Formula & Case & Functional & Remark & Result \\
\hline
F$\bar{4}$3m beryllium selenide (110) on top of F$\bar{4}$3m aluminum arsenide (110) & - & r²SCAN+rVV10 with HSE06 band edges & - & valence band offset of BeSe with respect to AlAs -0.60 eV; conduction band offset of BeSe with respect to AlAs 0.75 eV \\
Fm-3m NbN(100) on Pnma Sb2S3(100) & - & r²SCAN+rVV10 & this method failed a lab check: work of separation & interfacial work of separation 1.01 J/m² \\
P6$_{3}$/mmc indium monoselenide (0001) on top of P2/c gadolinium tantalate (010) & - & r²SCAN+rVV10 with HSE06 band edges & 4f levels left out & valence band offset of InSe with respect to GdTaO$_{4}$ 2.63 eV; conduction band offset of InSe with respect to GdTaO$_{4}$ -1.85 eV \\
Pm$\bar{3}$n tungsten(110) grown on P$\bar{6}$m2 niobium nitride (10$\bar{1}$0) & - & r²SCAN+rVV10 & - & interfacial work of separation 4.20 J/m²; minimum interfacial distance 1.94 Å; Φ(W) − Φ(NbN) -0.87 eV \\
Fm$\bar{3}$m calcium sulfide (100) grown on Pm$\bar{3}$m scandium fluoride (100) & - & r²SCAN+rVV10 & - & interfacial work of separation 0.87 J/m²; minimum interfacial distance 2.22 Å; dipole-induced potential shift at the interface -2.08 eV \\
Co(0001) on Ga2O3(010) (β-gallia structure) & - & r²SCAN+rVV10 & this method failed a lab check: a work of adhesion's change between two substrates & interfacial work of separation 2.16 J/m²; interfacial work of adhesion (bounded above by 2γ of the metal) 2.16 J/m²; Young–Dupré contact angle 99 degrees \\
scandium nitride (001)–bismuth(0001) interface & - & r²SCAN+rVV10 with HSE06 band edges & - & φ$_{Bn}$ 0.34 eV \\
interfacial arsenic impurity on silicon lattice sites, ScSi(010) on Si(001) & 1.69×10¹⁴ atoms/cm² & r2SCAN & a lone dopant may differ; an idealized interface; this method failed its lab check & E(impurity in ScSi) − E(impurity in Si) -1.12 eV \\
P63/mmc La(0001) on Pmc21 ScAlN2(010) [wurtzite (10-10)] & - & r²SCAN+rVV10 & - & minimum interfacial distance 2.72 Å; dipole-induced potential shift at the interface 1.73 eV \\
Ga_Si at the C49-TiSi$_{2}$(131)/Si(111) interface & 0.65×10¹⁴ atoms/cm² & r2SCAN & an idealized interface; this method failed its lab check & segregation energy from bulk Si -0.81 eV; E$_{seg}$ (bulk C49-TiSi$_{2}$ → interface) -0.10 eV; dopant-induced shift of the electron Schottky barrier 0.00 eV \\
PdCu3 on ZnO(0001) & - & r2SCAN & - & areal energy density of the interface 1.28 J/m² \\
Sc solute in W at 550 K & - & r2SCAN & - & ΔG$_{seg}$ at grain boundaries -0.725 eV; E$_{seg}$,min -0.772 eV; solute misfit volume 2.428 Å^3 \\
film of Yb$_{3}$Si$_{5}$ on InGaP$_{2}$(110) & - & r2SCAN & - & areal energy density of the interface -0.25 J/m² \\
KNb$_{0.5}$Sb$_{0.5}$O$_{3}$/Ba$_{0.5}$Pb$_{0.5}$TiO$_{3}$ interface grown on Ba$_{0.5}$Pb$_{0.5}$TiO$_{3}$(001) & - & a dielectric-dependent hybrid + spin-orbit coupling & this method failed a lab check: barrier for electrons & conduction band offset of Ba$_{0.5}$Pb$_{0.5}$TiO$_{3}$ with respect to KNb$_{0.5}$Sb$_{0.5}$O$_{3}$ -0.780 eV \\
Fm-3m Yb(110) on F-43m SiGe(110) & - & r²SCAN+rVV10 with HSE06 band edges & this method failed a lab check: a barrier's change between two metals on one substrate & φ$_{Bn}$ 0.44 eV; φ$_{Bp}$ 0.57 eV \\
Im$\bar{3}$m niobium(110) grown on R$\bar{3}$m Ba$_{3}$As$_{2}$O$_{8}$(01$\bar{1}$2) & - & r²SCAN+rVV10 & this method failed a lab check: work of separation & interfacial work of separation 1.07 J/m² \\
Pnnm In4Te3(010) on C2/c Li3TaO4(001) & - & r²SCAN+rVV10 & - & interfacial work of separation 0.29 J/m²; minimum interfacial distance 2.23 Å; dipole-induced potential shift at the interface 1.23 eV \\
Hg$_{0.1875}$Mg$_{0.8125}$Se/GaAs$_{0.75}$Sb$_{0.25}$ interface grown on InP(110) & - & HSE06 + spin-orbit coupling & - & valence band offset of Hg$_{0.1875}$Mg$_{0.8125}$Se with respect to GaAs$_{0.75}$Sb$_{0.25}$ -1.597 eV; calculated E$_{g}$(Hg$_{0.1875}$Mg$_{0.8125}$Se) 2.463 eV; calculated E$_{g}$(GaAs$_{0.75}$Sb$_{0.25}$) 0.501 eV \\
magnesium selenide/Al$_{0.1875}$Ga$_{0.8125}$As$_{0.3125}$Sb$_{0.6875}$ interface grown on InP(110) & - & HSE06 + spin-orbit coupling & - & valence band offset of MgSe with respect to Al$_{0.1875}$Ga$_{0.8125}$As$_{0.3125}$Sb$_{0.6875}$ -2.533 eV; calculated E$_{g}$(MgSe) 3.533 eV; calculated E$_{g}$(Al$_{0.1875}$Ga$_{0.8125}$As$_{0.3125}$Sb$_{0.6875}$) 0.919 eV \\
AuPb3 on β-Ga2O3(001) & - & r²SCAN with HSE06 band edges & this method failed its lab check & φ$_{Bn}$ 0.83 eV; φ$_{Bp}$ 3.35 eV \\
P6$_{3}$mc zinc oxide (10$\bar{1}$0) on top of P4$_{3}$2$_{1}$2 zinc diphosphide (001) & - & r²SCAN+rVV10 with HSE06 band edges & - & valence band offset of ZnO with respect to ZnP$_{2}$ -1.69 eV; conduction band offset of ZnO with respect to ZnP$_{2}$ -1.29 eV \\
P4$_{1}$2$_{1}$2 silica(101) grown on single-layer tin disulfide, which rearranged & - & r²SCAN+rVV10 & an idealized interface; this method failed its lab check & frozen-ion A/C of the interface 3.2 m²/F; interface contribution to EOT (frozen ions) 1.1 Å \\
Ni_Co at the B-type CoSi$_{2}$(111)/Si(111) interface & 1.95×10¹⁴ atoms/cm² & r2SCAN & the contact is strongly strained; an idealized interface; this method failed its lab check & relative energy of an interstitial in bulk silicon (main interface site as zero) 1.62 eV; dopant energy on the Co lattice site in the second CoSi$_{2}$ atomic layer from the interface, relative to the primary interface site 0.00 eV; energy at the Co site in bulk CoSi$_{2}$ relative to the main interface site -0.53 eV \\
crystalline Ta$_{3}$ZrN$_{4}$/zirconia & - & r2SCAN & a learned potential made the glass & work function Φ of the detached electrode 4.684 eV; W$_{sep}$ (unrelaxed) 1.093 J/m² \\